According to HSE06 on r2SCAN geometries, a Ga atom (bonded to 4 O; 3.15 Å from the defect) at interstitial H (charge -1; as a hydroxyl; nearest metals Ga at 2.4 Å, Ga at 2.6 Å, Ga at 2.8 Å, Ga at 2.8 Å and Ga at 2.9 Å) in amorphous Ga2O3 (remark: such values missed their lab check; a learned potential made the glass; metals trap two of the electrons) has a ⁷¹Ga C_Q of 29.6 MHz. According to r2SCAN meta-GGA, a Ga atom (bonded to 5 O; 3.63 Å from the defect) at interstitial H (charge +1; as a hydroxyl; nearest metals Ga at 2.4 Å, Ga at 2.6 Å, Ga at 2.7 Å, In at 2.8 Å and In at 2.9 Å) in indium gallium oxide (amorphous, 1 In per 5 Ga) (remark: such values missed their lab check; a learned potential made the glass) has a ⁷¹Ga C_Q of 8.9 MHz and a η (EFG) of 0.51. At the LAK on r2SCAN geometries level, a Ga atom (bonded to 4 O; 3.29 Å from the defect) at interstitial H (charge -1; as a hydroxyl; nearest metals Zn at 2.5 Å, Zn at 2.6 Å, Zn at 3.0 Å, Ga at 3.0 Å and Zn at 3.2 Å) in gallium zinc oxide (amorphous, 1 Ga per 1 Zn) (remark: such values missed their lab check; a learned potential made the glass; metals trap two of the electrons) shows a ⁷¹Ga C_Q of 7.2 MHz. According to LAK on r2SCAN geometries, a Ga atom (bonded to 5 O; 3.68 Å from the defect) at an O vacancy (charge 0; the missing O was bonded to 2 Ga and 1 Zn; nearest metals Ga at 1.4 Å, Zn at 1.7 Å, Ga at 1.8 Å, Zn at 3.3 Å and Ga at 3.5 Å) in gallium zinc oxide (amorphous, 2 Ga per 1 Zn) (remark: such values missed their lab check; a learned potential made the glass) has a ⁷¹Ga C_Q of -9.9 MHz.